antipolar orthorhombic HfO₂ (Pbca) with 6.25 cat.% Y, 6.25 cat.% Sc and charge-compensating oxygen vacancies (3.12% of O sites) (cell and ions relaxed to zero stress, single Hf₂₈Y₂Sc₂O₆₂ SQS cell) was studied in LDA (remark: not checked against measurements), where its pseudocubic short-axis length equals 4.980 angstrom, its intermediate axis length of the pseudocubic unit cell equals 5.045 angstrom and its longest cell edge in the pseudocubic setting equals 5.172 angstrom.

Within ωB97X-D3(BJ), gaseous SiF3(OAc)⁻ (doublet, anion of: (acetato)trifluorosilane) is found to have a narrowest F–Si–O angle of 92 °, a max. bond angle F-Si-O of 167 ° and a ∠O–Si–O of 75 °.